r2SCAN ΔSCF on r2SCAN+rVV10 geometries predicts that an F atom (bonded to Hf of the surface) of reacted ClF3 (split into ClF2 (on O) and F (on Hf)) on fluorinated monoclinic HfO2(001), with 7.6 bridging F per nm² (coverage 0.95 per nm²) (remark: not checked against measurements; one of several forms of this termination; the surface is metastable, as it has a lower form; other products may be lower) has a ΔBE F 1s vs. gaseous ClF3 reference averaged over 3 F atoms bonded to Cl of -3.27 eV, a ΔEIS(F 1s) relative to F bonded to Cl in gaseous ClF3, averaged over 3 such F atoms of -1.88 eV and a fluorine 1s shift, final-state (screening) part, relative to F bonded to Cl in gaseous ClF3, averaged over 3 such atoms of -1.39 eV.